First-principles data

At the PBEsol+SOC level, Ti₄V₂CN [No. 164] shows a DOS near E_F (about ±0.2 eV) of 1.168 states/eV per atom.
According to LDA, ScTiCu₂ [No. 123] (-3.6% isotropic strain within the (001) plane) has a DOS near E_F (about ±0.2 eV) of 1.263 states/eV per atom, an average Fermi velocity of 2.344 10⁵ m/s, a spin polarisation in the vicinity of the Fermi level of 4.95 % and a largest atomic spin magnetic moment of 0.277 Bohr magnetons.